DFT results

amorphous SiO2 with 4.1 OH per nm², reaction O-H* + O-SnMe3* → (O)2SnMe2* + CH4 (later ligand exchange; following O-H* + SnMe4 → O-SnMe3* + CH4; the grafted Sn is bonded to one O of the surface), 1.45 nm² cell by rev-vdW-DF2//r2SCAN+rVV10 (remark: not checked against measurements; may be largely strain; one patch of a glass that a learned potential made) -> reaction energy to the separated products -0.22 eV, surface reaction energy before desorption of the gaseous product -0.41 eV, E$_{des}$ of the gas-phase product 0.19 eV
SiH$_4$(ads) → SiH$_3$(ads) + H(ads) on Mo$_3$Si(110) (Si termination, F precoverage 17.7 nm⁻²), supercell area of 1.35 nm² by optB88-vdW//rev-vdW-DF2 (remark: not checked against measurements; the surface itself rearranges; it may split as it lands; the layer rearranges into a higher form than its reference, and a lower one may exist) -> reaction energy for separately adsorbed reactants and products 1.63 eV
decomposition of surface-bound CH$_2$C to surface-bound CHC and H on Ir(111) with 3.9 coadsorbed N atoms per nm², supercell area of 1.03 nm² by r2SCAN+rVV10//rev-vdW-DF2 (remark: not checked against measurements) -> reaction energy for separately adsorbed reactants and products 0.78 eV
F-transfer step from adsorbed BHF$_2$ to the Rh(100) surface, BHF$_2$* → BHF* + F* by r2SCAN+rVV10//rev-vdW-DF2 (remark: not checked against measurements) -> reaction energy for separately adsorbed reactants and products 0.23 eV
a-Hf$_2$Si$_2$O$_5$N$_2$, reaction Hf-O + NH3 → Hf-NH2 + H-O of one molecule with one Hf-O bond, at one 2.33 Å bond taken as typical, where the attacked hafnium bonds to 5 O and 2 N and the departing oxygen to 1 Si and 2 Hf, making angles of 87° and 108° with the bond by r2SCAN+rVV10 (remark: this method missed its lab check on reaction energies; a learned potential made the glass; other bonds change too; the search is unsure in glasses with a metal; the attacked bond doesn't fully break) -> energy change on reaction, starting from the free gas and the gas-free glass (negative when favoured) 0.89 eV
decomposition of surface-bound CH$_3$CH$_2$I to surface-bound CH$_3$CHI and H on Ru(0001) with 11.8 coadsorbed F atoms per nm², supercell area of 1.02 nm² by rev-vdW-DF2 (remark: not checked against measurements) -> reaction energy for separately adsorbed reactants and products 1.47 eV
bare β-Si3N4(0001), etch step CHF3(g) → CHF (on 1 N) + 2 F (each on 1 Si), with the surface's Si-N parted, and Si-N and Si-N formed (CHF3 breaking its C-F bond), 1.50 nm² cell by RPBE//r2SCAN+rVV10 (remark: not checked against measurements; the surface is metastable, as it has a lower form) -> E(product) − E(separated reactants) -4.60 eV
the reaction Si3H8* + Br* → SiH3SiH2SiH2* + HBr* on Si-terminated TaSi2(10-12) precovered with 7.9 Br per nm², 1.53 nm² cell by r2SCAN+rVV10//rev-vdW-DF2 (remark: not checked against measurements; the surface itself rearranges; an adsorbed state may be short-lived; it may split as it lands; the layer rearranges into a higher form than its reference, and a lower one may exist; the layer has a lower arrangement that the search missed; may include a further rebuilding of the surface) -> reaction energy for separately adsorbed reactants and products 0.00 eV
reaction TiCp2(NH)* + H* → TiCp(NH)* + CpH* on N/Ti-terminated TiN(100) by r2SCAN+rVV10//rev-vdW-DF2 (remark: this method puts whole depositions too far uphill) -> reaction energy for separately adsorbed reactants and products 0.61 eV
otherwise hydrogen-terminated Ge(110) surface, reaction SiH2CH3* + H* → SiH2* + CH4(g) (elimination from an adsorbed fragment; the group's CH3 leaves with the other site's H) at two bonded surface atoms (Ge-SiH2CH3 and Ge-H), 1.36 nm² supercell by HSE06-D3(BJ)//r2SCAN+rVV10 (remark: not checked against measurements; other bonds change too) -> reaction energy to the separated products 1.46 eV, surface reaction energy excluding product desorption 1.32 eV, desorption energy of the gas-phase product 0.14 eV
reaction Al(N(CH3)2)3* → Al(N(CH3)2)2* + N(CH3)2* on Al-terminated D023-ZrAl3(110) by rev-vdW-DF2 (remark: this method puts whole depositions too far uphill) -> reaction energy for separately adsorbed reactants and products -0.73 eV
elementary step N$_2$* → 2N* on Mo(321) in the presence of 12.6 NH* per nm², supercell area of 1.11 nm² by RPBE//rev-vdW-DF2 (remark: not checked against measurements) -> reaction energy for separately adsorbed reactants and products -1.75 eV
OH-terminated anatase TiO$_2$(001) with 4.7 terminal OH groups per nm², reaction O-Ti(OiPr)3* + O → O-Ti(OiPr)2(OCMe2)* + OH (hydrogen abstraction by a radical; following O-H* + Ti(OiPr)4 → O-Ti(OiPr)3* + iPrOH; the grafted Ti is bonded to one O and one OH of the surface), 1.28 nm² supercell by HSE06-D3(BJ)//r2SCAN+rVV10 (remark: not checked against measurements; its electronic state is in doubt) -> energy change on going from the separated reactants to the separated products -1.29 eV
a-C:H network whose H atomic fraction is 36% (represented by C$_{96}$H$_{54}$), reaction C=C + HBr → C(Br)-CH of one molecule with one C=C bond, search over bonds of this kind, lowest result by r2SCAN on r2SCAN+rVV10 geometries (remark: the same calculation in r2SCAN+rVV10 missed its lab check on reaction energies; the glass is a bond-switching model) -> energy change on reaction, starting from the free gas and the gas-free glass (negative when favoured) -1.44 eV
the reaction AlCl3F* → AlCl2F* + Cl* on Al/Ru-terminated RuAl(110) by optB88-vdW//rev-vdW-DF2 (remark: this method puts whole depositions too far uphill) -> reaction energy for separately adsorbed reactants and products -0.28 eV
a-InGaZnO$_4$, reaction Zn-O + CH3OH → Zn-OCH3 + H-O of one molecule with one Zn-O bond, Zn–O scission at a site chosen as representative, 2.01 Å bond, target Zn bound to 4 O, leaving-group O shared by 2 Zn and 2 In at 107°, 118° and 127° to the cleaved bond by r2SCAN+rVV10 (remark: this method missed its lab check on reaction energies; a learned potential made the glass; other bonds change too; the search is unsure in glasses with a metal; the molecule falls apart with no barrier; includes a lasting rearrangement of the glass) -> energy change on reaction, starting from the free gas and the gas-free glass (negative when favoured) 1.77 eV
CH$_2$NCH$_2$(ads) → CH$_2$NCH(ads) + H(ads) on Al-terminated Ni$_2$Al$_3$(10-11) by RPBE//rev-vdW-DF2 (remark: not checked against measurements) -> reaction energy for separately adsorbed reactants and products 0.12 eV
a-SnO$_2$, reaction Sn-O + HCl → Sn-Cl + H-O of one molecule with one Sn-O bond, scission of a representative 2.05 Å bond, with 6 O around the attacked tin and 3 Sn around the leaving oxygen, whose other bonds lie 102° and 130° from it by PBE0-D3(BJ) on r2SCAN+rVV10 geometries (remark: the same calculation in r2SCAN+rVV10 missed its lab check on reaction energies; a learned potential made the glass; other bonds change too; the search is unsure in glasses with a metal; the molecule falls apart with no barrier; includes a lasting rearrangement of the glass) -> energy change on reaction, starting from the free gas and the gas-free glass (negative when favoured) 1.70 eV
GaAs (110) surface, otherwise clean, reaction C2H5* + H* → C2H6(g) (recombinative desorption) at two bonded surface atoms (Ga-C2H5 and As-H), 1.35 nm² supercell by ωB97M-V//r2SCAN+rVV10 (remark: not checked against measurements) -> reaction energy to the separated products -0.07 eV, surface reaction energy excluding product desorption -0.38 eV, desorption energy of the gas-phase product 0.31 eV
a-BN with sp² hybridization, reaction B-N + H2S → B-SH + H-N of one molecule with one B-N bond, scission of a representative 1.51 Å bond, with 3 N around the attacked boron and 3 B around the leaving nitrogen, whose other bonds lie 102° and 125° from it by r2SCAN on r2SCAN+rVV10 geometries (remark: the same calculation in r2SCAN+rVV10 missed its lab check on reaction energies; the glass is a bond-switching model; other bonds change too) -> energy change on reaction, starting from the free gas and the gas-free glass (negative when favoured) 1.35 eV
bare bixbyite Y2O3(111), etch step (*Cl)2(*O)2(*OH)3YCl → the surface without it + YCl3(g) (YCl3 leaving; once the site has reacted with 3 HCl), 1.94 nm² cell by RPBE//r2SCAN+rVV10 (remark: not checked against measurements; it's only for a move to another site) -> reaction energy to the adsorbed final state, before desorption 0.25 eV
cleavage of adsorbed SiH$_4$ to adsorbed SiH$_3$ plus adsorbed H on Ru/Si-terminated CsCl-type RuSi(110) precovered to 3.1 PF$_3$ per nm², supercell area of 0.97 nm² by r2SCAN+rVV10//rev-vdW-DF2 (remark: not checked against measurements) -> reaction energy for separately adsorbed reactants and products -0.23 eV
the reaction Si3H8* → SiH3SiH2SiH2* + H* on Si-terminated NbSi2(10-12) precovered with 5.2 I per nm², 1.53 nm² cell by r2SCAN+rVV10//rev-vdW-DF2 (remark: not checked against measurements; an adsorbed state may be short-lived; the layer rearranges into a higher form than its reference, and a lower one may exist) -> reaction energy for separately adsorbed reactants and products -0.66 eV
the reaction Al(CH3CH(CH2)CH3)3* + CuCl* → Al(CH3CH(CH2)CH3)3Cl* + Cu* on Al/Cu-terminated θ-CuAl2(101) by RPBE//rev-vdW-DF2 (remark: this method puts whole depositions too far uphill) -> reaction energy for separately adsorbed reactants and products -0.20 eV